First-principles data

HSE06 run on Sn2AuPdLa (010) surface in P21/m, monoclinic, film thickness 4.6 Å finished: calculated band gap = 0.0 eV
HSE12 run on BaIn2Te4 in P4/nbm, (100) surface, 12.7 Å film finished: calculated band gap = 2.2 eV
HSEsol run on NiCo10Fe in Pmm2, orthorhombic finished: calculated band gap = 0.0 eV
HSE06 run on Zn8Ir (100) surface in I4/mmm, tetragonal, film thickness 4.1 Å finished: calculated band gap = 0.0 eV